compound, symmetry, theory, result, experiment
Ca3GeP, "Pm-3m, cubic", GGA-PBE, density 2.375 g/cm³; mean distance to the nearest neighbour 2.918 Å; lattice constant a 5.389 Å; mean distance from the P site to its 6 nearest neighbours 2.694 Å, -
YSc2Ga2N5, "I4mm, tetragonal", GGA-PBEsol, density 5.643 g/cm³; mean distance to the nearest neighbour 2.103 Å; lattice constant a 3.161 Å; lattice constant c 22.87 Å; mean distance from the Ga site to its 6 nearest neighbours 2.258 Å, -
AlVO4, "P6_3mc, hexagonal", GGA-PBE, density 1.826 g/cm³; mean distance to the nearest neighbour 1.720 Å; lattice constant a 5.675 Å; lattice constant c 9.256 Å; mean distance from the V site to its 4 nearest neighbours 1.711 Å, -
PtIr2NiSi4, "Pm, monoclinic", GGA-PBE, density 10.90 g/cm³; mean distance to the nearest neighbour 2.395 Å; lattice constant a 5.367 Å; lattice constant b 3.524 Å; lattice constant c 6.044 Å; β of the conventional cell 90.43 °, -
SnSi3O8, "P3, trigonal", GGA-PBEsol, density 2.600 g/cm³; mean distance to the nearest neighbour 1.643 Å; lattice constant a 5.201 Å; lattice constant c 9.026 Å; mean distance from the Sn site to its 4 nearest neighbours 1.929 Å, -
rocksalt ScAs, -, GGA-PBEsol, density 5.027 g/cm³; mean distance to the nearest neighbour 2.705 Å; lattice constant a 5.411 Å; mean distance from the As site to its 6 nearest neighbours 2.705 Å, a = 5.487 Å (NaCl type)
PtBi2, "P-3m1, trigonal", r²SCAN, density 12.26 g/cm³; mean distance to the nearest neighbour 2.769 Å; lattice constant a 4.166 Å; lattice constant c 5.525 Å; shortest distance from Pt to another atom 2.769 Å, "PtBi2 (pyrite, Pa-3): density = 13.526 g/cm³ (298 K)"
TiReS3Se, "P3m1, trigonal", PBE+D3(BJ), density 6.140 g/cm³; mean distance to the nearest neighbour 2.422 Å; lattice constant a 3.296 Å; lattice constant c 11.77 Å; mean distance from the Ti site to its 6 nearest neighbours 2.473 Å, -
ZrSi4CGe4, "R3m, rhombohedral", GGA-PBE, density 4.210 g/cm³; mean distance to the nearest neighbour 2.278 Å; lattice constant a 3.757 Å; lattice constant c 48.98 Å; mean distance from the Zr site to its first shell of neighbours 2.075 Å, -
Ni2Bi2S3Se3, "R3, rhombohedral", r²SCAN+rVV10, density 6.593 g/cm³; mean distance to the nearest neighbour 2.420 Å; lattice constant a 6.311 Å; lattice constant c 19.02 Å; mean distance from the Bi site to its 4 nearest neighbours 2.842 Å, -
InAl2Sb3, Imm2, GGA-PBEsol, density 4.775 g/cm³; mean distance to the nearest neighbour 2.690 Å; lattice constant a 4.445 Å; lattice constant b 13.31 Å; lattice constant c 6.277 Å; mean distance from the Sb site to its 4 nearest neighbours 2.721 Å, -
Mg2HfPbO6, "Amm2, orthorhombic", LDA, density 6.216 g/cm³; mean distance to the nearest neighbour 1.962 Å; lattice constant a 7.696 Å; lattice constant b 5.754 Å; lattice constant c 6.397 Å; mean distance from the Mg site to its 5 nearest neighbours 2.215 Å, -
NbNiSi2, "Pmm2, orthorhombic", GGA-PBEsol, density 6.350 g/cm³; mean distance to the nearest neighbour 2.411 Å; lattice constant a 3.548 Å; lattice constant b 13.18 Å; lattice constant c 4.649 Å; mean distance from the Nb site to its first shell of neighbours 2.788 Å, -
HfZr3Si8, "C222, orthorhombic", GGA-PBE, density 5.663 g/cm³; mean distance to the nearest neighbour 2.657 Å; lattice constant a 5.099 Å; lattice constant b 8.968 Å; lattice constant c 8.680 Å; mean distance from the Zr site to its first shell of neighbours 2.948 Å, -
TaVSe5, "I4mm, tetragonal", GGA-PBEsol, density 4.116 g/cm³; mean distance to the nearest neighbour 2.332 Å; lattice constant a 6.577 Å; lattice constant c 11.69 Å; mean distance from the Se site to its 2 nearest neighbours 2.386 Å, -
In4PAs3, "Pc, monoclinic", GGA-PBEsol, density 5.393 g/cm³; mean distance to the nearest neighbour 2.592 Å; lattice constant a 7.397 Å; lattice constant b 8.540 Å; lattice constant c 7.391 Å; β of the conventional cell 109.4 °, -